Calculated properties

Crystal & System & Method & Remark & Result \\
\hline
bare Cu(111) slab & Sn atom (in C6H18N3Sn; bonded to 3 N, and to 3 Cu of the surface) of reacted Sn(NMe2)4 (split into C6H18N3Sn (on Cu) and C2H6N (on Cu)), coverage 0.67 per nm² & PBEsol ΔSCF on r²SCAN+rVV10 geometries & its lab check passed, but had no case like this; its calibration, in a metal, may not carry over; other products may be lower & Sn 3d5/2 core-level binding energy (CLBE, Fermi-level reference, aligned to one measured peak) 485.32 eV \\
hydroxylated monoclinic (-111) HfO$_2$ with surface densities of 2.3 × 10¹⁴ cm⁻² terminal OH, 2.3 × 10¹⁴ cm⁻² bridging OH and 2.3 × 10¹⁴ cm⁻² H$_2$O & Sn atom (in C8H25N4Sn; bonded to 4 N, and to 2 O of the surface) of reacted Sn(NMe2)4 (turned into C8H25N4Sn (with H from the slab, on Hf and O)), coverage 0.76 per nm² & PBEsol ΔSCF on r²SCAN+rVV10 geometries & its lab check passed, but had no case like this; its calibration, in a metal, may not carry over; other products may be lower & Sn 3d5/2 BE (vs. E$_{vac}$ of the adsorbate-free surface, one-point calibration to experiment) 491.00 eV \\
amorphous SiO2 with 4.1 OH per nm² & Sn atom (in Br2Sn; bonded to 2 Br, and to 2 O of the surface) of the adsorbed product of the step O-H* + O-SnBr3* → (O)2SnBr2* + HBr (earlier: SnBr4 binds at O-H and loses Br as HBr), coverage 0.69 per nm² & HSE06 ΔSCF on r²SCAN+rVV10 geometries & its lab check passed, but had no case like this; one small patch, and a learned potential made the glass; the surface is metastable, as it has a lower form; its calibration, in a metal, may not carry over; the product may have lower forms & Sn 3d5/2 BE (vs. E$_{vac}$ of the adsorbate-free surface, one-point calibration to experiment) 494.41 eV \\